PBEsol predicts that a Hg_Zn center in Y4CuZn2Ga (space group R-3m) (1 in 8) has a density of states N(E) averaged over approximately EF ± 0.4 eV of 0.847 states/eV per atom. r2SCAN gives an In_Sb (q = 0) center (site 6 of 6) in InGaAl4Sb6 (space group Pm) (48-atom cell) an average outward breathing displacement of the defect's nearest neighbours of -0.026 Å and a maximum host-atom displacement Δr_max of 0.093 Å. r2SCAN predicts that Co substituting for Ir (5-fold site) in LaIr2SnGe (space group Cmme) (1 in 12) has a density of states N(E) averaged over approximately EF ± 0.4 eV of 0.564 states/eV per atom. r²SCAN+SOC gives a neutral Zr-on-Pd antisite in Zr2PtPdCu2In2 (space group P-4m2) (32-atom cell, from the pure elements) (remark: doubtful: it includes the strain energy of another functional's geometry) a formation energy E_f of 2.98 eV. HSE06 gives a Se_Te center in Sc5Si2Te (space group Fmmm) (1 in 4) a ΔE_sub of -0.19 eV. PET-OMat-S (machine-learned potential) predicts that Y2IrNi (space group P21/m) has an isotropic shear modulus μ (Hill approximation) of 30.82 GPa, a Young's modulus E in the Hill approximation of 83.00 GPa, a Voigt-Reuss-Hill Poisson ratio ν_VRH of 0.346, a longitudinal wave velocity of the polycrystalline aggregate of 3.933 km s⁻¹, a S-wave velocity of the polycrystalline material of 1.907 km s⁻¹ and a θD from elastic constants of 231.3 K. r2SCAN predicts that the (001) CoPt5Ni6 surface (space group Immm) (5.6 Å film) has an E_vac − EF of 5.11 eV. HSE06 gives the (100) KGdPdO3 surface (space group C2/m) (18.8 Å film) a maximum spin magnetic moment on a single atom of 6.927 Bohr magnetons.